DFT results

Formula  Space group  Functional  Result
LaNiRh  No. 74  r2SCAN  minimum Ni–Ni interatomic distance 2.55 Å; shortest Ni–Rh bond length 2.64 Å; shortest La–Ni bond length 3.02 Å
Ca2Au7Zn12  No. 147  r2SCAN  shortest Au–Zn bond length 2.60 Å; shortest Ca–Au bond length 3.16 Å
AgCuF3  No. 15  r2SCAN+U  shortest Cu–F bond length 1.89 Å; shortest Ag–F bond length 2.36 Å
ZrTi2GaC  No. 123  r2SCAN  shortest Ti–C bond length 2.08 Å; shortest Zr–C bond length 2.27 Å; shortest Zr–Ga bond length 2.94 Å
CsRbV2Cl8  No. 148  r2SCAN+U+rVV10  shortest V–Cl bond length 2.23 Å; shortest Rb–Cl bond length 3.30 Å; shortest Cs–Cl bond length 3.53 Å
PbFe2V2O8F2  No. 12  r2SCAN+U  shortest V–O bond length 1.63 Å; shortest Fe–F bond length 1.97 Å; shortest Pb–O bond length 2.56 Å
CaIr4Ga6  No. 121  r2SCAN  shortest Ir–Ga bond length 2.39 Å; shortest Ca–Ir bond length 3.09 Å
Ag7Al  No. 225  r2SCAN  minimum Ag–Ag interatomic distance 2.88 Å; shortest Ag–Al bond length 2.88 Å
PuSi2  No. 191  r2SCAN  minimum Si–Si interatomic distance 2.32 Å; shortest Pu–Si bond length 3.07 Å
MnTiN2  No. 62  r2SCAN  shortest Ti–N bond length 1.97 Å; shortest Mn–N bond length 2.06 Å
Cs3Te2OF10  I4/mmm  r2SCAN  shortest Te–O bond length 2.01 Å; shortest Te–F bond length 2.04 Å; shortest Cs–F bond length 3.17 Å
Ta4BTe4  No. 55  r2SCAN+rVV10  minimum B–B interatomic distance 2.10 Å; shortest Ta–B bond length 2.41 Å; shortest Ta–Te bond length 2.81 Å
CuMg5Cl12  No. 12  r2SCAN+U+rVV10  shortest Cu–Cl bond length 2.35 Å; shortest Mg–Cl bond length 2.44 Å
Sr8PdPt2  C2/m  r2SCAN  shortest Sr–Pd bond length 2.97 Å; shortest Sr–Pt bond length 3.05 Å
NaCdZr2F11  No. 12  r2SCAN  shortest Zr–F bond length 1.96 Å; shortest Cd–F bond length 2.21 Å; shortest Na–F bond length 2.23 Å
Pd5Ag  Pmmn  r2SCAN  minimum Pd–Pd interatomic distance 2.76 Å; shortest Pd–Ag bond length 2.79 Å
K2NaLaBr6  No. 14  r2SCAN+rVV10  shortest Na–Br bond length 2.91 Å; shortest La–Br bond length 2.93 Å; shortest K–Br bond length 3.25 Å
Rb4K2Hg2O  C2/m  r2SCAN  shortest K–O bond length 2.57 Å; shortest Rb–O bond length 2.76 Å; minimum Hg–Hg interatomic distance 2.94 Å
Sr5In4Ga  No. 123  r2SCAN  shortest Sr–Ga bond length 3.40 Å; shortest Sr–In bond length 3.50 Å
MnN2Se2  No. 12  r2SCAN+rVV10  minimum N–N interatomic distance 1.09 Å; shortest Mn–Se bond length 2.48 Å
CePd5Al2  No. 139  r2SCAN  shortest Pd–Al bond length 2.56 Å; shortest Ce–Pd bond length 2.95 Å
Sn2TeI2  No. 166  r2SCAN+rVV10  shortest Sn–Te bond length 3.17 Å; shortest Sn–I bond length 3.19 Å
Ba5Sb2AsO  No. 36  r2SCAN+rVV10  shortest Ba–O bond length 2.56 Å; shortest Ba–As bond length 3.29 Å; shortest Sb–As bond length 3.32 Å; shortest Ba–Sb bond length 3.42 Å
SnV(PO4)2  P21/m  r2SCAN+U  shortest P–O bond length 1.49 Å; shortest Sn–O bond length 2.00 Å; shortest V–O bond length 2.07 Å
LaZnPO  No. 166  r2SCAN  shortest La–O bond length 2.41 Å; shortest Zn–P bond length 2.42 Å
C10H16Br4Se  No. 15  r2SCAN+rVV10  shortest C–H bond length 1.09 Å; shortest C–Br bond length 1.96 Å; shortest C–Se bond length 2.00 Å; shortest Se–Br bond length 2.56 Å
Co3Ni  No. 59  r2SCAN  minimum Co–Co interatomic distance 2.45 Å; shortest Co–Ni bond length 2.46 Å
Rb2Er2HfTe6  No. 12  r2SCAN+rVV10  shortest Hf–Te bond length 2.91 Å; shortest Er–Te bond length 3.04 Å; shortest Rb–Te bond length 3.59 Å
BaPd5P3  No. 63  r2SCAN  shortest Pd–P bond length 2.30 Å; shortest Ba–P bond length 3.38 Å
ScPt9Sn2  No. 123  r2SCAN  minimum Pt–Pt interatomic distance 2.81 Å; shortest Sc–Pt bond length 2.81 Å; shortest Pt–Sn bond length 2.83 Å
PtBi5  No. 8  r2SCAN+rVV10  shortest Pt–Bi bond length 2.77 Å; minimum Bi–Bi interatomic distance 3.06 Å
RbAmO2(CO3)  No. 194  r2SCAN  shortest C–O bond length 1.29 Å; shortest Am–O bond length 1.80 Å; shortest Rb–O bond length 3.09 Å